DFT results

crystal; space group; case; functional; remark; conduction band minimum below the vacuum level [eV]; experiment
orthorhombic MnCdTe₂; Pmn2₁, #31; (100)-oriented surface, 4.6 Å thick; GGA-PBE; not the ground state; 3.97; -
rhombohedral InScO₃; R3c, #161; (11-20)-oriented surface, 10.8 Å thick; BLYP; -; 4.09; -
gamma-GaSe; -; atomically thin sheet, 1-layer-thick film; r2SCAN+D3(BJ); -; 3.61; GaSe (phase not stated): electron affinity 3.35 eV
GaSb; -; (110) slab, ca. 11 Å thick, outermost antimony exchanged for phosphorus; HSE06@PBE; -; 4.39; -
orthorhombic Pb₂SSe; Pmn2₁, #31; (100)-oriented surface, 8.6 Å thick; LDA; -; 3.85; -
zinc-blende BeS; F-43m; (110) surface, 20.7 Å film; GGA-PBE; -; 3.61; -
monoclinic In₂Cu₃ScO₆; C2/m, #12; (010)-oriented surface, 9.8 Å thick; PBE+U; -; 3.61; -
CdCl2; Pnnm; (001) surface, 7.8 Å film; rSCAN; -; 4.70; -